3C-SiC (F-43m); non-SCC DFTB (tight binding); energy relative to the R3m structure: -6.43 meV/atom